Q: What does HSE06 hybrid DFT give for B adatom on free-standing monolayer 2H-WS2 (remark: the same atoms are lower as another defect; such sites, shapes and spins missed their lab check)?
A: The out-of-plane height of B above the monolayer's outer atomic plane in the +1 charge state is 0.46 Å, the Bader charge of the B atom in charge state +1 is 1.07 e, the net magnetic moment from spin at q = 0 is 1 μ_B, the shortest B–S bond length, charge state 0 is 1.84 Å, the out-of-plane height of B above the monolayer's outer atomic plane in the 0 charge state is 0.04 Å and the Bader charge of the B atom in charge state 0 is 1.09 e.